We ran LDA + Landauer transport on the Mn-on-Ru substitutional defect at a CsCl-type RuAl Σ5 (210)[001] symmetric tilt CSL boundary (2.51 at/nm² of solute) (remark: the same calculation in r2SCAN missed its lab check on pure metals' clean boundaries; what a magnetic solute adds depends strongly on the functional; may not be converged) and found that its ΔRA relative to the clean boundary is 0.31 fΩ m², its resistance-area product is 2.00 fΩ m², its ⟨R⟩, average electron reflection probability is 72.8 % and its area-normalised Landauer conductance, G/A is 0.3645 ×10¹⁵ S/m².